RPBE//r2SCAN+rVV10 run on (2×1) phase of H-covered Si(001), reaction Si2H6(g) + H* → Si2H5* + H2(g) (exchange with a surface group; the molecule's Si atom gives one of its own H atoms to the leaving group, and takes the surface's) at a surface Si atom, surface cell area 2.36 nm² (remark: not checked against measurements) finished: pre-reaction adsorption energy, negative when bound = 0.39 eV, energy change on going from the separated reactants to the separated products = 0.18 eV, energy of reaction from isolated reactants to adsorbed products, before any product desorbs = 0.25 eV, energy required to desorb the gaseous product = -0.08 eV
r2SCAN+rVV10 run on α-quartz SiO2(0001) surface with 9.7 geminal OH groups per nm², etch step (*O)2Si(OH)2 + H2O(g) → (*O)Si(OH)3 + *OH (H2O breaking the Si-O back bond, with a neighbouring group of the surface as the proton's relay), 1.44 nm² supercell (remark: not checked against measurements) finished: initial-state adsorption energy E_ad (negative for binding) = -0.54 eV, energy of reaction (infinitely separated reactants to product) = 0.81 eV, reaction energy from separated reactants to product at the most favorable site found = 0.04 eV